Calculated properties

1. C6H8N8O8 (space group C2/m, no. 12), P = 1.5 GPa: HSE06+D3 electron effective mass 1.39 m_e
2. Rb3SiH7 (space group P4/mbm, no. 127): LDA electron effective mass 0.70 m_e
3. Hf3ZrO8 (space group P-4m2, no. 115), under biaxial strain of -3% in the (001) plane, other dimensions fixed: r2SCAN electron effective mass 1.15 m_e
4. Ba3ZrTi2O9 (space group Amm2, no. 38), P = 6 GPa: r2SCAN+rVV10 electron effective mass 0.66 m_e
5. Cd2Zn3Se5 (space group I-4m2, no. 119), under biaxial strain of +3.6% in the (001) plane, other dimensions fixed: PBEsol electron effective mass 0.06 m_e
6. SrSiF (space group R-3m, no. 166): PBEsol electron effective mass 0.29 m_e
7. CaAu2SiS4 (space group I222, no. 23): TASK electron effective mass 0.35 m_e
8. Cd2Zn2Se3Te (space group C2, no. 5), -0.5% isotropic strain within the (001) plane: r2SCAN electron effective mass 0.10 m_e
9. MnTiBr6 (space group R-3, no. 148): TASK (remark: doubtful) electron effective mass 1.61 m_e
10. ZnHgSSe (space group P3m1, no. 156), -3% isotropic strain within the (10-10) plane: TASK electron effective mass 0.14 m_e
11. K2TeBr4I2 (space group C2/m, no. 12), -2% isotropic strain within the (010) plane: HSE06 electron effective mass 0.59 m_e
12. ZrMo2S8 (space group P-3m1, no. 164): mTASK electron effective mass 0.64 m_e
13. YGaO3 (space group P4mm, no. 99): rev-vdW-DF2 electron effective mass 0.32 m_e
14. BaCuSeF (space group P4/nmm, no. 129): LDA electron effective mass 0.41 m_e
15. Mg2HfO4 (space group C2/m, no. 12): mTASK electron effective mass 1.01 m_e
16. C10H4N2S2 (space group P21/c, no. 14), +3% isotropic strain within the (010) plane: HSE06+D3(BJ) electron effective mass 2.47 m_e
17. Ce2HfO6 (space group P-3m1, no. 164), [0001] axis strained uniaxially by -2%: LDA (remark: doubtful) electron effective mass 3.77 m_e
18. C13H10N4S5 (space group C2, no. 5): r2SCAN+D3(BJ)-ATM electron effective mass 1.52 m_e
19. Na3AlF6 (space group I4/mmm, no. 139), P = 15 GPa: r2SCAN electron effective mass 0.61 m_e
20. C7H5Br2NO2 (space group P-1, no. 2): r2SCAN+D3(BJ) (remark: doubtful) electron effective mass 5.60 m_e
21. C14H4S12 (space group P-1, no. 2), [010] axis strained uniaxially by +2%: rVV10 electron effective mass 2.52 m_e
22. KRb5Cu2Br4 (space group C2/m): HSE06 electron effective mass 0.67 m_e
23. Ge3NO4F3 (space group R3): r2SCAN+rVV10 electron effective mass 1.62 m_e
24. Rb2TeSeS4 (space group P1, no. 1), [001] axis strained uniaxially by +1.2%: r2SCAN+D3(BJ)-ATM electron effective mass 0.82 m_e
25. RuFeP4 (space group P2/m, no. 10): HSE06 electron effective mass 0.72 m_e
26. Pb4ZnS5 (space group R-3m, no. 166): r2SCAN electron effective mass 0.28 m_e
27. C10H4O2Se4 (space group P-1, no. 2), in the C10H4O2S4 lattice: r2SCAN+rVV10 electron effective mass 1.74 m_e
28. Na2Li4Ac2BiSb3 (space group Cm, no. 8): r2SCAN (remark: doubtful) electron effective mass 0.41 m_e
29. Sn7SSe5Te (space group R3m, no. 160): PBEsol (remark: doubtful: the gap is so narrow that the bands may be inverted) electron effective mass 0.11 m_e
30. AgNCO (space group P21/m), at 3 GPa: GLLB-SC electron effective mass 1.40 m_e
31. SrMgO4 (space group C2, no. 5): mBJ (remark: doubtful) electron effective mass 1.69 m_e
32. GaAl4PAs4 (space group Imm2, no. 44): PBEsol (remark: doubtful) electron effective mass 0.32 m_e